orthorhombic SrZn2Si2 (Imm2, orthorhombic), (010) surface plane, thickness t = 4.4 Å / DFT-PBE / surface energy per unit area: 0.69 J/m²
cubic double perovskite caesium silver indium bromide, neutral In-site vacancy (VIn), supercell of 40 atoms / DFT-r2SCAN / average displacement of first-nearest-neighbor atoms away from the defect site: 0.289 Å / largest displacement magnitude among host-lattice atoms: 0.289 Å
3C-carborundum, Al atom occupying a Si lattice site (AlSi), substituted fraction x = 1/27 / DFT (LDA) / lattice constant a: 4.349 Å / average of the 4 shortest interatomic distances from the doping site: 1.966 Å / ΔV_atom/V_atom: 0.598 %
rhombohedral Tl2ClBr (R-3m, rhombohedral), (11-20) surface plane, thickness t = 9.1 Å / DFT-r2SCAN (remark: doubtful: it includes the strain energy of another functional's geometry) / surface energy per unit area: 0.14 J/m²
cotunnite (lead dichloride), (010) surface plane, thickness t = 6.7 Å / WC (remark: doubtful: it includes the strain energy of another functional's geometry) / surface energy per unit area: 0.21 J/m²
SnGeSb2 (I-42d), (110) surface, 11.5 Å film / DFT (LDA) (remark: doubtful) / DOS within ~0.2 eV of E_F: 0.462 states/eV per atom
orthorhombic WMoTe4 (Pmma, orthorhombic), sheet, N = 2 layers / rev-vdW-DF2 / CBM depth below vacuum: 3.89 eV
monoclinic MgCd4HgSe6 (Cm, monoclinic) / LAK / CBM effective mass: 0.13 m₀
Ti2NbC3 (Immm) / SevenNet-0 (machine-learned potential) / E_form: -0.82 eV per atom
monoclinic SnGe2 (C2/m, monoclinic) / DFT-PBEsol / lattice constant a: 13.95 Å / b: 4.218 Å / c: 5.983 Å / ρ: 5.504 g/cm^3 / average nearest-neighbor distance ⟨d_NN⟩: 2.519 Å / conventional unit-cell parameter β: 115.1 deg
hexagonal HfMoN2 (P-6m2, hexagonal), (11-20) surface plane, thickness t = 5.9 Å / DFT-PBEsol / surface energy per unit area: 2.47 J/m²
InPb (C2/m) / WC / DOS within ~0.2 eV of E_F: 0.437 states/eV per atom / mean Fermi velocity ⟨v_F⟩: 12.24 10⁵ m/s
monoclinic NbW3S5Se3 (Cm, monoclinic), neutral Se-on-S antisite defect (SeS) (site 2 of 5), supercell of 24 atoms / PBE+D3(BJ) / average displacement of first-nearest-neighbor atoms away from the defect site: 0.033 Å / largest displacement magnitude among host-lattice atoms: 0.045 Å
CuPt-ordered InGaAs2 (R3m) / MS2 / calculated energy band gap: 0.00 eV [experiment: Ga0.5In0.5As (alloy, F-43m): band gap 0.75 eV]
GeCSi2O8 (C2) / DFT-r2SCAN / volume: 11.7 Å³ per atom
monoclinic MgCdS2 (Cm, monoclinic) / DFT-PBEsol / lattice constant a: 7.057 Å / b: 4.075 Å / c: 6.574 Å / ρ: 3.528 g/cm^3 / average nearest-neighbor distance ⟨d_NN⟩: 2.469 Å / mean separation ⟨d⟩ between sulfur and its 4 closest neighbors: 2.486 Å